compound  system  theory  remark  (0/-1) charge transition level above the VBM of 4H-SiC [eV]  energy of the 4H-SiC CBM above the 0/-1 transition level [eV]  (0/-1) charge transition level above the VBM of amorphous SiO2 [eV]  (0/-1) charge transition level below the CBM of amorphous SiO2 [eV]
C interstitial near the SiO2/4H-SiC(1-100) interface  amorphous SiO2 side of interface 1, depth 5.7 Å, bound to 1 O and 1 Si in the +2 charge state, 1 O and 2 Si in the -2 state  HSE06  one site in one model; one charge is only metastable; includes a wider rearrangement of the stack; this method missed its lab check  3.50  -0.36  5.80  1.68